Computed values

Sr on Si's site in β-Si3N4 (P63/m) (charge -2, Sr relaxed off the site, like an interstitial beside a vacancy) was studied in PBEsol (remark: its small supercell probably lowers the symmetry), where its smallest eigenvalue of the on-site force-constant matrix of Sr equals 6.1 eV/Å², its intermediate principal value of the onsite force-constant tensor Φii of the strontium atom equals 10.3 eV/Å² and its on-site force constant of Sr along the stiffest direction equals 20.0 eV/Å².

the reactant complex of the gas-phase ligand exchange Ti(CH3)2Cp2 + AlH3 → TiH(CH3)2Cp + AlH2Cp (singlet state) was studied in r2SCAN-D4//ωB97X-D3(BJ) (remark: not checked against measurements), where its enthalpy relative to the separated reactants at 298 K equals -48.5 kJ mol⁻¹.

Within LAK on r2SCAN geometries, a Zn atom (bonded to 4 O; 2.27 Å from the defect) at interstitial H (charge -1; as a hydroxyl; nearest metals Zn at 2.3 Å, Zn at 2.4 Å, In at 2.8 Å, Zn at 3.0 Å and In at 3.0 Å) in indium zinc oxide (amorphous, 1 In per 2 Zn) (remark: such values missed their lab check; a learned potential made the glass; it may ionize in a larger cell; metals trap two of the electrons, and in HSE06 such forms are almost never as stable as charge +1) is found to have a ⁶⁷Zn C_Q of 12.9 MHz.

An O atom (bonded to 2 In and 1 Ga; to 3 In and 1 Ga without the defect; 1.74 Å from the defect) at interstitial H (charge +1; as a hydroxyl; nearest metals Ga at 2.2 Å, Ga at 2.5 Å, In at 2.7 Å, In at 2.8 Å and Ga at 2.8 Å) in indium gallium oxide (amorphous, 2 In per 1 Ga) was studied in r2SCAN (remark: not checked against measurements; a learned potential made the glass; without the cell's charged background, about 0.2 eV higher per unit of positive charge; with the core hole its sign may differ), where its ΔEB(O 1s, initial state) with respect to the pristine-film O average equals 0.05 eV and its defect-induced initial-state shift in the O 1s binding energy of the same atom equals 0.15 eV.

Within r2SCAN, a Ga atom (bonded to 4 O; to 5 O without the defect; 2.07 Å from the defect) at an O vacancy holding one H (charge +1; as H on metal; the missing O was bonded to 3 Ga; nearest metals Ga at 1.9 Å, Ga at 2.1 Å, Ga at 2.1 Å, Ga at 3.0 Å and Ga at 3.2 Å) in amorphous Ga2O3 (remark: such values missed their lab check; a learned potential made the glass) is found to have a quadrupole interaction constant C_Q of the ⁷¹Ga nucleus of -23.9 MHz and a quadrupole asymmetry parameter η of 0.87.

A N-on-O substitution next to a Zn-on-Ga antisite defect in IGZO (InGaZnO4) (P2/m) (ordered cation arrangement, at the O site with 1 Ga and 3 In nearest neighbours, mean distance 2.15 Å, net magnetization 1 μB in charge state +3 and 2 μB in charge state +2, metastable structure in charge state +2) was studied in HSE06 (remark: it has rearranged away from the named sites; an unsure charge correction; such energies were too low in their lab check), where its Franck-Condon photoionization energy for electron release from charge +2 equals 1.26 eV and its Eem for hole capture at q = +2 (vertical, if radiative) equals 1.76 eV.

Within ωB97M-V//ωB97X-D3(BJ), the gas-phase dissociation Mg(NMe2)2⁺ → Mg(NMe2) + NMe2⁺ (rearranged) (remark: not checked against measurements) is found to have a D(0 K) of 1.45 eV.

gaseous GeCl2Br (name: bromodichlorogermyl radical) was studied in binary-encounter-Bethe (BEB) theory on G0W0 levels//ωB97X-D3(BJ) (remark: not checked against measurements), where its total electron impact ionisation cross-section at 10 eV equals 0.0333 Å², its total electron impact ionisation cross-section at 12 eV equals 0.370 Å², its total electron impact ionisation cross-section at 15 eV equals 2.46 Å², its total electron impact ionisation cross-section at 20 eV equals 6.15 Å², its total electron impact ionisation cross-section at 30 eV equals 10.8 Å² and its total electron impact ionisation cross-section at 50 eV equals 14.0 Å².

A Zn atom (bonded to 4 O; 3.97 Å from the defect) at an O vacancy holding two H (charge 0; as two H on metals; the missing O was bonded to 4 Zn; nearest metals Zn at 1.9 Å, Zn at 1.9 Å, Zn at 2.3 Å, Zn at 2.4 Å and Zn at 3.1 Å) in indium zinc oxide (amorphous, 1 In per 5 Zn) was studied in HSE06 on r2SCAN geometries (remark: such values missed their lab check; a learned potential made the glass), where its ⁶⁷Zn C_Q equals -14.4 MHz.

the gas-phase proton-transfer reaction SiH(CH3)(OH)2 + H2O → SiH(OH)3 + CH4 was studied in PBE0-D3(BJ)//ωB97X-D3(BJ), where its 298 K reaction enthalpy equals -107.3 kJ mol⁻¹.

gaseous Ru(CH3O)F4 was studied in ωB97X-D3(BJ), where its total dipole moment equals 3.17 D.

A freestanding 1.05-nm-diameter nanowire oriented along the [010] direction of iridium monosilicide (IrSi) (Pnma) (Ir10Si10 per period, 20 atoms in total) was studied in r2SCAN (remark: magnetic here, unlike the bulk, perhaps spuriously), where its mean change in bond length after relaxation, relative to the as-cut structure equals -1.2 % and its largest center-to-center distance between atoms across the nanowire equals 9.2 Å.

Within B2GP-PLYP-D3(BJ)//ωB97X-D3(BJ), the gas-phase dissociation NbCl5(thf) → NbCl4(thf) + Cl (thf: tetrahydrofuran) (remark: not checked against measurements) is found to have a bond dissociation energy at 0 K of 3.03 eV.

Within PBE0-D3(BJ)/SMD//B3LYP-D4, the aqueous cleavage of the Si-O bond of SiF3-OAl(OH)3⁻ (a cluster model of a silicate of Al) by HF with H3O⁺ (3 extra explicit H2O, [preassociated etchant] = 1 M, associative mechanism) (remark: this method missed its lab check; the metal has fewer neighbors than in many solids, so may react far more easily than its film; the metal may hold too few waters; forms with a further bridge, which can be much lower, were left out) is found to have a Gibbs free energy of activation ΔG‡ at 25 °C for the greatest climb from the reactants or any previously reached minimum of 40.6 kJ mol⁻¹ and a log10 of the Eyring rate constant per bond (s⁻¹) at 25 °C and 1 M preassociated etchant of 5.7.

Within G0W0@ωB97X-D3(BJ)//ωB97X-D3(BJ), gaseous AlF(OH)2 (name: fluorodihydroxoaluminium) (remark: not checked against measurements) is found to have an ionisation energy of occupied level 2, counted from the highest, degenerate levels grouped of 13.1 eV, an ionisation energy of occupied level 3, counted from the highest, degenerate levels grouped of 13.2 eV, an ionisation energy of occupied level 4, counted from the highest, degenerate levels grouped of 15.3 eV, an ionisation energy of occupied level 5, counted from the highest, degenerate levels grouped of 16.4 eV, an ionisation energy of occupied level 6, counted from the highest, degenerate levels grouped of 17.6 eV and an ionisation energy of occupied level 7, counted from the highest, degenerate levels grouped of 18.3 eV.

Within r2SCAN+rVV10 with HSE06 band edges, a Cl-on-S substitution in 3R-molybdenum disulfide (R3m) (Wyckoff 3a site, 3-fold coordinated by Mo, mean neighbour distance 2.40 Å) (remark: unreliable, as a larger cell changes the relaxation energy greatly; this method missed its lab check on levels) is found to have a Franck–Condon shift for hole capture at charge 0 of 0.10 eV.

[MoO2(C6H4O2)2]2- (solvent: water) (distorted octahedral, singlet, ligand bound by 4 phenolic O; ligand, in any protonation state: catecholate) was studied in ωB97M-V/SMD//B3LYP-D4 with no outer waters, where its highest occupied MO energy equals -7.378 eV, its lowest unoccupied molecular orbital (LUMO) energy (state may be diffuse) equals 0.404 eV, its ΔE_solv (continuum model) equals -719.5 kJ mol⁻¹ and its dipole moment relative to the centre of mass equals 7.09 D.

Within harmonic transition-state theory on rev-vdW-DF2, the reaction CO* → C* + O* on Mo(321) precovered with 9.0 CO per nm² (1.11 nm² cell) (remark: this method missed its lab check on clean surfaces' barriers; the layer has a lower arrangement that the search missed; the surface itself rearranges; counts from the reactant's rearranged layer; the search may have missed a lower arrangement of the layer; any barrier to entering the layer is left out; no saddle was found on the path) is found to have a decadic logarithm of the reactive sticking coefficient at 300 °C in the absence of blocking by the layer of 0.0.

An In atom (bonded to 6 O at 2.06 to 2.45 Å) in indium zinc oxide (amorphous, 5 In per 1 Zn) (undefected host, quenched structure no. 5) was studied in r2SCAN (remark: such values missed their lab check, which had only other elements; a learned potential made the glass), where its ¹¹⁵In quadrupole coupling C_Q (eQV_zz/h) equals 315 MHz and its quadrupole asymmetry parameter η equals 0.69.

Within LAK on r2SCAN geometries, an O atom (bonded to 3 Ga; to 4 Ga without the defect; 2.77 Å from the defect) at an O vacancy (charge +2; the missing O was bonded to 3 Ga; nearest metals Ga at 2.6 Å, Ga at 2.7 Å, Ga at 2.8 Å, Ga at 3.0 Å and Ga at 3.4 Å) in gallium zinc oxide (amorphous, 5 Ga per 1 Zn) (remark: such values missed their lab check; a learned potential made the glass) is found to have an electric quadrupole coupling constant C_Q of the O-17 nucleus of 4.05 MHz.

the aqueous cleavage of the Sn-O bond of Sn(OH)3-OSn(OH)3 (a cluster model of SnO2) by H2PO4⁻ (3 further explicit waters, etchant at 1 mol/L, a path on which the metal first binds the new group) was studied in ωB97M-V/SMD//B3LYP-D4 (remark: this method missed its lab check; includes the metal's uptake of water; the metal may hold too few waters; forms with a further bridge, which can be much lower, were left out), where its electronic complexation energy (reactant complex minus separated reactants) equals -172.0 kJ mol⁻¹, its TS1 electronic energy relative to the free reactants (Sn-O bond forms) equals -157.9 kJ mol⁻¹, its electronic energy of the intermediate (bond intact, new non-water ligand on the metal) relative to separated reactants equals -208.9 kJ mol⁻¹ and its electronic energy of the exit-channel complex relative to the separated-reactant asymptote equals -171.2 kJ mol⁻¹.

Within CCSD(T)//ωB97X-D3(BJ), the reaction SnCl4(NH3)(g) → SnCl4(g) + NH3(g) (remark: not checked against measurements) is found to have a bond dissociation energy at 0 K of 0.59 eV.

arsenic vacancy near the HfO2/GaAs(110) interface (GaAs side of interface 1 (upper (110) face, against HfO2), 0.9 Å deep, coordinated by 3 Ga + 1 Hf) was studied in HISS (remark: one site in one model; includes a wider rearrangement of the stack; the defect moves or rebonds away from this site; not converged with the cell's size; the same calculation in HSE06 missed its lab check), where its E(-1/-3) − EV, with EV of GaAs equals 1.27 eV.

Within r2SCAN+rVV10, a gain peak (mostly the rock of CH3 bonded to N) in the infrared difference spectrum (after less before, reacting groups only, field normal to the surface, 20 cm-1 line width) of the step SiMe3(NMe2) → SiMe3* + NMe2* on Ru(0001) surface with a (2×2) overlayer of O in hcp hollows at 0.25 ML coverage (1.0 nm² surface cell) (remark: such values missed their lab check in r2SCAN+rVV10; the product may have lower forms) is found to have a harm. freq. of 1209 1/cm.

gaseous La2(C4H14NSi2)6 in the saturated vapor over solid La2(C4H14NSi2)6 (C4H14NSi2 has SMILES C[SiH](C)[N-][SiH](C)C) (molecular crystal, space group P-1, 2 formula units per primitive cell) was studied in r2SCAN+rVV10//rev-vdW-DF2 (remark: the same calculation in rev-vdW-DF2 missed its lab check on differences between like compounds; melting and decomposition are ignored), where its mol. frac. at temp. where VP is 1 Torr equals 1.6e-05.

Within PBEsol + Landauer transport, Ti impurity at the Σ19 (331)/[1-10] symmetric tilt boundary of fcc Al (substitutional at Al site, 1.15 solute atoms/nm²) (remark: the same calculation in r2SCAN missed its lab check on pure metals' clean boundaries; may not be converged) is found to have an increase in resistance-area product over the clean boundary of 0.090 fΩ m², an areal resistance of 0.428 fΩ m², a mean electron reflection probability of 38.4 % and a Landauer G/A of 0.8967 ×10¹⁵ S/m².

The etch step (*NH)2(*O)SiF + HCl(g) → (*NH)(*O)SiClF + *NH2 (HCl breaking the Si-N back bond) on amorphous Si2N2O with 1.7 NH2, 3.4 OH and 3.4 NH per nm² (at the Si that starts bonded to F at 1.59, O at 1.64, N at 1.69 and N at 1.71 Å, whose 1.71 Å bond breaks, 1.18 nm² cell) was studied in r2SCAN+rVV10 (remark: this method missed its lab check on barriers; a higher saddle may lie on the way; its edge-sharing tetrahedra may be unusually reactive; one patch of a glass that a learned potential made; one site of one small amorphous model; the saddle covers only a later part of the step; the saddle covers only part of the step; the surface is metastable, as it has a lower form), where its backward barrier equals 0.86 eV.

Within harmonic transition-state theory on RPBE//rev-vdW-DF2, the reaction Ni(CO)4* → Ni(CO)3* + CO* on Ni-terminated δ-Ni2Si(100) (axes b < a < c) precovered with 3.8 CO per nm² (supercell area of 1.05 nm²) (remark: the layer rearranges into a higher form than its reference, and a lower one may exist; only an estimate, as no saddle converged; may be too fast, as any rise to the separated fragments isn't counted) is found to have a decadic logarithm of the reactive sticking coefficient at 300 °C in the absence of blocking by the layer of -3.4.

The etch step (*GeH)(*Si)2Si(OH) + HF(g) + HF(g) → (*GeH)(*Si)2SiF + HF(g) + H2O(g) (HF replacing OH, with a second HF as the proton's relay) on dimerized Si0.5Ge0.5(100) with OH at the Si end and H at the Ge end of each dimer, on alternating sides of the row (initial d(Si–O) = 1.66 Å, d(Si–Si) = 2.35 and 2.36 Å, d(Si–Ge) = 2.47 Å at the reacting Si, 1.66 Å bond cleaved, 1.22 nm² supercell) was studied in rev-vdW-DF2//r2SCAN+rVV10 (remark: not checked against measurements; one random arrangement of the alloy), where its energy change on co-adsorbing the two unreacted molecules (negative means bound) equals -1.39 eV, its overall reaction energy (isolated reactants to isolated products) equals -0.38 eV, its reaction energy from separated reactants to adsorbed products equals -1.14 eV and its total desorption energy of the two gaseous products equals 0.77 eV.

interstitial H in amorphous In-Zn oxide (In:Zn = 2:1) (mean over sites) was studied in HSE06 + transition-state theory with r2SCAN prefactors (remark: a learned potential made the glass; not checked against measurements; in r2SCAN it would probably ionise first at some sites; a larger cell would probably lower r2SCAN's barrier at some sites; leaves out hops that are too fast for the theory, which lowers the mean), where its log10 of the jump rate in Hz at 100 °C, lowest-barrier H hop between metal neighbours, charge state -1 equals 0.1.

the entrance-channel complex for gas-phase formation of W(GeH2Cl)Cl4 from WCl5 and GeH2 by insertion (doublet spin state) was studied in ωB97X-D3(BJ), where its S_rel (298 K, 1 bar, separated reactants as zero) equals -150.4 J/(mol K), its W–H distance for the extra bond between the two reactants equals 1.85 Å, its Mayer bond order of the extra tungsten–hydrogen bond connecting the two reactant fragments equals 0.47, its q_Hirshfeld (first reactant fragment) equals -0.06 e and its net spin population (α − β) on the first reactant moiety equals 1.00.

A Ga atom (bonded to 4 O at 1.84 to 1.87 Å) in indium gallium oxide (amorphous, 1 In per 5 Ga) (undefected host, quenched structure no. 4) was studied in r2SCAN (remark: such values missed their lab check; a learned potential made the glass), where its quadrupole interaction constant C_Q of the ⁷¹Ga nucleus equals -20.7 MHz and its quadrupole asymmetry parameter η equals 0.89.